Simulation summary

Task: estimate the r²SCAN result for Gd3SnB (Pm-3m).
Answer: volumetric mass density 7.71 g cm⁻³, cohesion energy 4.79 eV per atom and DOS at EF 0.23 per eV per atom

Task: estimate the PBE result for chalcopyrite zinc silicon diphosphide (I-42d).
Answer: magnetic moment per atom 0.00 μB per atom

Q: What does r²SCAN give for YIr3B2 (P6/mmm)?
A: The volumetric mass density is 14.23 g cm⁻³, the cohesion energy is 7.07 eV per atom and the DOS at EF is 0.30 per eV per atom.

Q: What does r2SCAN+U give for szomolnokite (FeSO4·H2O)?
A: The largest atomic magnetic moment is 3.47 μ_B, the magnetisation μ0M is 0.00 T and the FM stabilisation energy against the most favourable competing order is -8 meV per magnetic atom.

Task: estimate the r²SCAN result for ordered HfGe0.5Si0.5 (P-4m2) (no spin).
Answer: volumetric mass density 6.85 g cm⁻³ and cohesion energy 4.96 eV per atom

Q: What does r²SCAN give for Ga6Te7I4 (Imm2)?
A: The theoretical bandgap energy is 0.83 eV.

Q: What does HSE06 give for ordered Cs0.5Li0.5F (C2/c)?
A: The theoretical bandgap energy is 8.40 eV.

Task: estimate the r2SCAN with independent particles and HSE06's gap, at long wavelengths result for La2Se3 (P-3m1) (gap: HSE06, wavelength: 589, thickness: 500).
Answer: n(0) (IPA) 2.63 and Δn(ω→0) in the IPA 0.047

Task: estimate the r²SCAN result for La5Ge3P (P63/mcm).
Answer: cell volume per atom 29.3 Å3/atom

Task: estimate the PBE result for Tl3BiCl6 (P42/mmc).
Answer: theoretical direct band gap 2.85 eV

Task: estimate the PBE result for LaOsP (P4/nmm) (no spin).
Answer: formation enthalpy -0.82 eV per atom

Q: What does r²SCAN give for Y7Ni8Zn14 (Fm-3m)?
A: The formation enthalpy is -0.37 eV per atom.